{"formula": "TiW7As2", "sg": "Pmma, no. 51", "xc": "r2SCAN", "ΔH_f [eV/atom]": -0.12}